optB88-vdW//rev-vdW-DF2 predicts that CH2CCHC(CH2)O* dissociation to CH2C(O)CHCCH* + H* on the RuAl(110) surface exposing both Al and Ru (remark: not checked against measurements) has a reaction energy with each species adsorbed separately of -0.28 eV.
LAK with a full core hole on r²SCAN geometries gives an O atom (neighbours In at 2.08 Å (which has 5 O), In at 2.08 Å (5 O), In at 2.12 Å (5 O)) in low-density non-crystalline InGaZnO4 (mass density 4.75 g/cm³) (melt-quench model no. 7, without defects, 1 eV smearing, energy calibration from the experimental ZnO peak position) (remark: not checked against measurements; a learned potential made the glass) a peak absorption cross section at the oxygen K edge (1st peak out of 3) of 1.35 Mb, a σ_abs at O K-edge peak 2 of 3 of 0.67 Mb and a maximum cross-section of the 3rd of 3 peaks in the O K-edge absorption spectrum of 0.47 Mb.
CCSD(T) with measured sublimation enthalpies and rev-vdW-DF2's formation energy of the solid predicts that the reaction 5 Al(CH3CH(CH2)CH3)3(g) + Ni(tmeda)Cl2(g) → NiAl3(s) + 2 AlCl(g) + 11 CH3C(CH2)CH3(g) + 6 CH3CCH(g) + C2H2(g) + 2 HCN(g) + 35/2 H2(g) (tmeda: tetramethylethylenediamine) has an enthalpy change of the reaction at 298 K of 27.80 eV.
r²SCAN on HSE06 geometries gives Al on Hf's site next to Al on Hf's site in HfZrO4 (space group Pc) (polar orthorhombic phase, Hf and Zr in alternate (001) planes, charge -1, spin 1/2, about C1 symmetry, nucleus: Zr with 7 O at 2.05 to 2.35 Å, 3.52 Å from the atom with the most spin) (remark: this charge is never the stable one; the isotropic part is numerically unsure by about 3 MHz; the isotropic part lacks core polarization; in a test radical the isotropic part was over 25% off the all-electron value) a ⁹¹Zr Fermi contact term A_iso of 3.26 MHz.
RPBE//r²SCAN+rVV10 predicts that the reaction HCl(g) → HCl(surface, split or whole) on α-quartz SiO2(10-10) with 7.6 vicinal silanols per nm², after adsorbing 0.8 HCl per nm² (1.31 nm^2 surface supercell) (remark: not checked against measurements) has an integral reaction energy at this coverage, averaged from zero coverage of -0.05 eV.
PBEsol ΔSCF on r²SCAN+rVV10 geometries gives a surface Mo atom (bonded to 10 Mo, and to Zn of the adsorbate; level with the adsorbate-free surface's top heavy atom; one of 3 alike) beside intact adsorbed ZnMe2 on clean Mo(110) (areal coverage of 0.89 per square nanometer) (remark: its lab check passed, but had no case like this; at best metastable, as a reacted form is lower) a Mo 3d5/2 core-level binding energy (CLBE, Fermi-level reference, aligned to one measured peak) of 227.66 eV and a Mo 3d5/2 relative binding energy (substrate line set to zero) of -0.23 eV.
TASK on r²SCAN geometries gives InGaZnO4 (R3m) with Y on 11.1% of the Zn sites (1.4×10²¹ cm⁻³) (crystal with Ga and Zn in separate layers, periodic array of neutral dopants, at the undoped r2SCAN lattice, no spin-orbit coupling) (remark: not checked against measurements) a ΔE_VBM (doped minus undoped, host cores aligned) of -0.189 eV, a remaining spectral weight at the top of the valence band of 80 %, an atom-projected weight of Y at the valence band edge EV of 0.6 %, a doping-induced conduction band edge shift (aligned at the host cores) of -0.028 eV, a fraction of spectral weight preserved at the conduction band edge of 97 % and an Y character at the bottom of the conduction band of 1.1 %.
RPBE predicts that Nb/TiC(100) (single adatom, bare surface) (remark: the same calculation in r2SCAN+rVV10 missed its lab check on barriers) has a hopping barrier along the easiest diffusion direction of 0.958 eV.
r²SCAN+rVV10//rev-vdW-DF2 gives the reaction Ti(CH3)Cl3* → Ti(CH3)Cl2* + Cl* on Si-terminated C54-TiSi2(111) precovered with 17.6 Ti per nm² (1.36 nm² cell) (remark: the same calculation in rev-vdW-DF2 missed its lab check on clean surfaces' barriers; the program warned about an electronic state; the clean surface's value is doubtful) a coverage-induced shift of the transition-state energy from its clean-surface value, both relative to the gas phase of -5.15 eV.
transition-state theory on r²SCAN+rVV10 gives the reaction H2S → SH* + H* (dissociative adsorption) on bare InAs film surface, (110) orientation (periodic surface cell, 1.57 nm²) (remark: this method missed its lab check on barriers) a log10 of the number of barrier crossings per second per free site from the gas at 1 Torr, 100 °C of 0.2, a log10 of the number of barrier crossings per second per free site from the gas at 1 Torr, 200 °C of 0.5, a log10 of the number of barrier crossings per second per free site from the gas at 1 Torr, 300 °C of 0.8, a log10 of the number of barrier crossings per second per free site from the gas at 1 Torr, 400 °C of 1.0, a log10 of the rate constant in s⁻¹ from the adsorbed state at 100 °C of 0.8 and a log10 of the rate constant in s⁻¹ from the adsorbed state at 200 °C of 3.2.
PBEsol with a finer k-mesh on r²SCAN+rVV10 geometries predicts that wurtzite AlN(0001) sandwiched between short-circuited Ru(0001) electrodes (8 cation planes thick, hcp Ru strained to fit the film, abrupt single-domain model, with 2/3 N added for each outermost cation at its top interface, polarized away from the top interface) (remark: the same calculation in HSE06 missed its lab check) has a Schottky barrier for electrons ΦBn (P away from the contact) of 1.38 eV, an electron injection barrier at the electrode to which the polarization points of 2.63 eV, a hole barrier Φh at the interface with negative bound polarization charge of 2.87 eV and a hole barrier height for polarization directed toward the interface of 1.61 eV.
harmonic transition-state theory on RPBE//rev-vdW-DF2 gives Si2H6* dissociation to SiH3SiH2* + H* over Si-precovered, Si-terminated tetragonal WSi2(112) (14.5 adatoms/nm²) (cell cross-section 1.24 nm^2) (remark: the surface itself rearranges; the layer rearranges into a lower form than its reference; an adsorbed state may be short-lived; the search may have missed a lower arrangement of the layer) a log10 of the forward rate constant in s⁻¹ at 200 °C of 6.9, a log10 of the forward rate constant in s⁻¹ at 300 °C of 7.7 and a log10 of the forward rate constant in s⁻¹ at 400 °C of 8.2.